{"compound": "Co2Al2GaSi", "space_group": "No. 74", "method": "PBEsol", "B_0 [GPa]": 140}
{"compound": "TaRhGe", "space_group": "No. 216", "method": "PBEsol", "B_0 [GPa]": 202}